PBEsol predicts that Hg2AsI [R3m] (-0.8% biaxial strain in the (0001) plane) has a theoretical band gap of 0.00 eV.